With HSE06 on r2SCAN+rVV10 geometries, we obtain for erbium-doped HfO₂, antipolar orthorhombic phase (Pbca), 6.25% of cation sites doped, 1.56% of oxygen sites vacant as compensation (clamped to the polar phase's (001) plane at -2% biaxial strain, in its own lowest orientation, one quasi-random Hf30Er2O63 cell) (remark: not checked against measurements; 4f levels left out) a computed energy gap (counting any defect levels) of 5.44 eV.
With binary-encounter-Bethe (BEB) theory on Hartree-Fock orbitals with an ωB97M-V threshold, we obtain for gaseous Pt(OH)(hfac) (name: (hexafluoroacetylacetonato)(hydroxo)platinum) (remark: not checked against measurements) a rate coefficient for ionization by electron impact (Maxwell–Boltzmann distribution, k_BT_e = 2 eV) of 2.5e-16 m³/s, a rate coefficient for ionization by electron impact (Maxwell–Boltzmann distribution, k_BT_e = 3 eV) of 2.2e-15 m³/s, a rate coefficient for ionization by electron impact (Maxwell–Boltzmann distribution, k_BT_e = 5 eV) of 1.6e-14 m³/s and a rate coefficient for ionization by electron impact (Maxwell–Boltzmann distribution, k_BT_e = 10 eV) of 1e-13 m³/s.
With HSE06, we obtain for a complex of P-site N and an In vacancy (N_P–V_In) in zinc-blende InP (F4̄3m) (charge -2, spin 1/2, about Cs symmetry) a total net spin on indium atoms of 0.04 electrons, a total net spin on nitrogen atoms of 0.00 electrons and a total net spin on phosphorus atoms of 0.96 electrons.
With r2SCAN on HSE06 geometries, we obtain for a complex of Si-site Mg and Si-site Sn (Mg_Si–Sn_Si) in alpha-quartz SiO₂ (P3₂21) (charge -1, spin 1/2, about C1 symmetry) (remark: HSE06, which gave the structure, may spread the hole too far) a total net spin on magnesium atoms of -0.01 electrons, a total net spin on oxygen atoms of 1.01 electrons, a total net spin on silicon atoms of 0.00 electrons and a total net spin on tin atoms of -0.01 electrons.
Calculations on the gas-phase protolysis RhCl(CO)2 + CH3SH → Rh(CH3S)(CO)2 + HCl with r2SCAN-D4 on a saddle from the learned potential OrbMol-v2 (remark: not checked against measurements; DFT didn't confirm this saddle) yield an electronic energy of the singlet transition state relative to the separated reactants of -28.0 kJ/mol.
With ωB97M-V//ωB97X-D3(BJ), we obtain for gaseous Pt(CO)3(CNMe) (name: tricarbonyl(methyl isocyanide)platinum) a cation relaxation energy (E_relaxed − E_neutral geometry) of -1.07 eV.
With binary-encounter-Bethe (BEB) theory on G0W0 levels//ωB97X-D3(BJ), we obtain for gaseous AuCl(NH3) (name: amminechlorogold) (remark: not checked against measurements) a rate coefficient for ionization by electron impact (Maxwell–Boltzmann distribution, k_BT_e = 2 eV) of 6.5e-16 m³/s, a rate coefficient for ionization by electron impact (Maxwell–Boltzmann distribution, k_BT_e = 3 eV) of 4.6e-15 m³/s, a rate coefficient for ionization by electron impact (Maxwell–Boltzmann distribution, k_BT_e = 5 eV) of 2.5e-14 m³/s and a rate coefficient for ionization by electron impact (Maxwell–Boltzmann distribution, k_BT_e = 10 eV) of 1.1e-13 m³/s.
With ωB97X-D3(BJ), we obtain for the prereaction complex for the ligand exchange ZrH₃Cl(g) + BH₃(g) → ZrH₄(g) + BH₂Cl(g) (singlet) a Zr–Cl distance (bond broken in the reaction) of 2.33 Å, a zirconium-chlorine bond order from Mayer analysis for the bond that the reaction breaks of 1.10, a B–H distance (bond broken in the reaction) of 1.26 Å, a boron-hydrogen bond order from Mayer analysis for the bond that the reaction breaks of 0.71, a zirconium–hydrogen distance for the bond that the reaction forms of 2.09 Å and a Mayer bond index of the Zr-H bond that the reaction creates of 0.26.
With HSE06, we obtain for Mg-site Sr (Sr_Mg) in MgAl₂O₄ spinel (Fd3̄m) a d_min(Sr–O), q = +2 of 2.22 Å, a magnitude of the Sr displacement from its lattice site for defect charge +2 of 0.42 Å, a d_min(Sr–O), q = +1 of 2.17 Å and a magnitude of the Sr displacement from its lattice site for defect charge +1 of 0.11 Å.
Calculations on a complex of Hf-site Si and Hf-site Sn (Si_Hf–Sn_Hf) in monoclinic HfO₂ (P2₁/c) (charge -1, spin 1/2, about C1 symmetry, nucleus: Sn with 6 O at 2.05 to 2.44 Å, part of the defect and with the most spin) with HSE06 (remark: this charge is never the stable one) yield an integrated spin magnetization in the atom's Voronoi volume of 0.416 electrons, a net s-electron spin within the atom's projector augmented-wave sphere of 0.457 electrons, an atomic p spin population ρp (PAW sphere) of 0.063 electrons and a Nf↑ − Nf↓ in the atom's PAW sphere of 0.003 electrons.
With r2SCAN, we obtain for a single F-for-O substitution in a low-density model of amorphous InGaZnO₄ at 5.24 g/cm³ (at an O site originally bonded to Ga at 1.81 Å, Ga at 1.86 Å, Zn at 2.00 Å) (remark: a learned potential made the glass; not checked against measurements; one site in one model) a Fermi level, counted upwards from the conduction band minimum, at which the ion takes two electrons and parts into a neutral O vacancy and a distant ion (charge +1) of 0.59 eV.
Calculations on an In atom (bonded to 6 O; 2.68 Å from the defect) (the lower in coupling of 2 such) at interstitial H (charge +1; as a hydroxyl; nearest metals In at 2.6 Å, In at 2.7 Å, In at 2.7 Å, In at 3.0 Å and In at 3.1 Å) in amorphous phase of In-Ga-Zn-O with 4:1:1 cation stoichiometry with LAK on r2SCAN geometries (remark: such values missed their lab check, which had only other elements; a learned potential made the glass) yield a QCC C_Q for In-115 of -199 MHz.
With RPBE//rev-vdW-DF2, we obtain for adsorbed cyclic C(CH₂CH₃)CH₂CH₂CH₂CH on the CoSi₂(110) surface exposing both Co and Si (remark: the same calculation in rev-vdW-DF2 missed its lab check) a binding energy to the surface (negative if bound) of 0.26 eV and a formation energy relative to CH₄(g) and H₂(g) of 7.05 eV.
With ωB97M-V/SMD//B3LYP-D4, we obtain for the second TS of hydrolytic Si–O bond scission by H2O in aqueous Si(OSiH₃)F₂-OSiH₃ (a molecular model of SiO₂) (1 further explicit water, in pure water, associative path; at this point: 2 H transfers) a Wiberg bond index of the Si–O bond to the leaving group of 0.56, an IAO-derived charge of the silicon center of 1.97 e and a net atomic charge of the leaving O from IAO population analysis of -1.03 e.
Calculations on a C atom (bonded to 3 H and C; one of 4 alike) of intact adsorbed Si(OEt)4 on pristine monoclinic ZrO₂(1̄11) (coverage 0.75 per nm²) with r2SCAN ΔSCF on r2SCAN+rVV10 geometries (remark: not checked against measurements) yield a core-level C 1s binding-energy shift relative to C bonded to 3 H and C in gaseous Si(OEt)4 of -0.18 eV, an initial-state part of the C 1s shift (relative to C bonded to 3 H and C in gaseous Si(OEt)4) of 0.92 eV and a final-state (screening) part of the C 1s shift (relative to C bonded to 3 H and C in gaseous Si(OEt)4) of -1.10 eV.
With r2SCAN+rVV10//rev-vdW-DF2, we obtain for adsorbed BH₃ → adsorbed BH₂ + adsorbed H on Ru(0001) bearing 3.1 Me-amd ligands per nm² (1.59 nm² cell, Me-amd: N,N'-dimethylacetamidinate) (remark: the same calculation in rev-vdW-DF2 missed its lab check on clean surfaces' barriers) a barrier height from the adsorbed reactant to the transition state of 0.18 eV and a reverse reaction barrier with respect to separately adsorbed products of 0.20 eV.